Calculated properties

According to r2SCAN ΔSCF on HSE06+D3(BJ) geometries, an Al atom (bonded to 4 O at 1.72 to 1.81 Å; 1.9 Å into the amorphous Al2O3 from the interface) in a stack of non-crystalline Al<sub>2</sub>O<sub>3</sub> on top of a single MoS<sub>2</sub> monolayer (remark: atoms' shifts narrowly missed their lab check; one small model of the interface; the frozen core made Al's shifts 12% off in test molecules) has an Al 2p BE shift (reference: mean peak position inside the amorphous Al<sub>2</sub>O<sub>3</sub> film) of 0.61 eV.
According to r2SCAN, HfPtGa (P-62c) has a lattice parameter a of 7.125 Å and a c of 7.043 Å.
According to PBEsol ΔSCF on r2SCAN+rVV10 geometries, a surface Hf atom (bonded to 7 O, and to O of the adsorbate; 3.3 Å below the adsorbate-free surface's top heavy atom) beside reacted MeSO3H (split into CH3O3S (on Hf) and H (on O)) on amorphous HfO2 with 6.7 OH per nm² (coverage 0.84 per nm²) (remark: its lab check passed, but had no case like this; one small patch, and a learned potential made the glass; other products may be lower; less sure for a transition metal in a compound) has a Hf 4f7/2 binding energy shift relative to the substrate peak of 0.37 eV.
According to ωB97M-V//ωB97X-D3(BJ), the gas-phase dissociation OsCl4⁻ → OsCl3⁻ + Cl (remark: not checked against measurements) has a dissociation energy D_0 of 3.81 eV.
At the rev-vdW-DF2 level, CH<sub>3</sub>CC(ads) → CH<sub>2</sub>CC(ads) + H(ads) on Al-terminated RuAl(100) shows a C-H separation at the saddle point for the dissociating bond of 1.70 Å, an imaginary frequency of the transition state (magnitude, rigid slab) of 1165 cm⁻¹, a net Bader charge of the adsorbate at the transition state of -2.68 e and an E<sub>ZPE</sub>(TS) − E<sub>ZPE</sub>(IS) of -0.15 eV.
At the r2SCAN+rVV10 level, the reaction Si-H + NH3 → Si-NH2 + H2 of one molecule with one Si-H bond in hydrogenated amorphous silicon carbonitride (a-SiCN:H, 39 at.% H, Si<sub>36</sub>N<sub>22</sub>C<sub>28</sub>H<sub>54</sub> cell) (one representative 1.49 Å bond, attacked Si coordinated by 1 H and 3 C, leaving H by 1 Si) (remark: barely checked against measurements; the glass is a bond-switching model; probably about 0.2 eV too low, to judge by coupled cluster on molecules) shows an E(TS) − E(free molecule) − E(empty glass) of 1.66 eV and an activation energy E<sub>a</sub> from the lowest-energy pre-reaction state at the bond of 1.76 eV.
According to HSE06, interstitial Ni in 4H-SiC (P63mc) (in its lowest form at each charge) (remark: not checked against measurements) has a P<sub>min</sub> (q = +2, E<sub>F</sub> at VBM), lowest principal value of the elastic dipole tensor P<sub>ij</sub> (P > 0 for expansion) of 2.3 eV, a middle eigenvalue of the elastic dipole tensor, charge state +2, E<sub>F</sub> at the valence band maximum (positive for lattice expansion) of 15.1 eV and a largest principal value of the elastic dipole tensor in charge state +2 with the Fermi level at the VBM (positive for lattice expansion) of 15.1 eV.
At the r2SCAN on HSE06 geometries level, a vacancy of Y in cubic Y2O3 (Ia-3) (charge -2, spin 1/2, on the Y site with 6 O at a mean 2.28 Å, about C1 symmetry, nucleus: O with 4 Y at 2.27 to 2.37 Å, 2.76 Å from the atom with the most spin) (remark: this charge is never the stable one) shows a C<sub>Q</sub>(¹⁷O) of -0.78 MHz and a local spin population from Voronoi analysis of 0.062 electrons.
At the HSE06 level, O-vacancy defect near the interface of an amorphous SiO<sub>2</sub> film on amorphous InGaZnO<sub>4</sub> (0.3 Å into the amorphous SiO2 from interface 1, total charge +1, reaction: H in the O vacancy → the vacancy + H on a nearby anion) (remark: one path at one site in one model; not checked against measurements) shows a forward barrier height of 1.82 eV, a barrier height for the reverse reaction of 1.31 eV and a reaction energy, ΔE of 0.51 eV.
At the r2SCAN+rVV10 level, Ga,Sc-codoped t-Hf<sub>0.5</sub>Zr<sub>0.5</sub>O<sub>2</sub> (P42/nmc) with 6.25% Ga and 6.25% Sc on the cation sublattice and 3.12% of O sites vacant for charge compensation (fully relaxed, single Hf<sub>14</sub>Zr<sub>14</sub>Ga<sub>2</sub>Sc<sub>2</sub>O<sub>62</sub> SQS) (remark: not checked against measurements) shows a Hill-averaged bulk modulus of 215 GPa and a G<sub>VRH</sub> of 65 GPa.
According to HSE06 ΔSCF, an O atom (bonded to 2 Si at 1.64 to 1.66 Å with an angle of 130°; 2.5 Å from the defect's centre; 0.9 Å into the amorphous SiO2 from the interface) at interstitial H (charge +1; 1.2 Å into the Si from the interface) in a stack of Si(110) with an overlayer of SiO<sub>2</sub> (remark: atoms' shifts narrowly missed their lab check; one small model of the interface; includes a wider rearrangement of the stack) has an O 1s chemical shift from the average binding energy in the bulk-like region of the amorphous SiO<sub>2</sub> in the absence of the defect of -0.01 eV.
According to PBEsol, a substitutional Sc atom in face-centered cubic gold (remark: this method missed its lab check) has a ΔE^f (hydrostatic, ΔV/V<sub>0</sub> = -1.5%) of 28 meV, a ΔE^f (hydrostatic, ΔV/V<sub>0</sub> = +1.5%) of -29 meV, a formation energy shift under -2% in-plane biaxial strain on (111) of -12 meV, a formation energy shift under +2% in-plane biaxial strain on (111) of -52 meV, a formation energy relative to the unstrained crystal at -1% strain under [100] uniaxial stress of -3 meV and a formation energy relative to the unstrained crystal at +1% strain under [100] uniaxial stress of -6 meV.